* Co2Pt2Ni3 in R3m, no. 160, (11-20)-oriented surface, 5.2 Å film: PBEsol (remark: doubtful: the cell isn't fully relaxed) surface formation energy 2.4 J m⁻²
* Ca3Ga4Si2 in C2/m, no. 12, (110)-oriented surface, 7.8 Å film: HISS (remark: doubtful: it includes the strain energy of another functional's geometry) surface formation energy 1.1 J m⁻²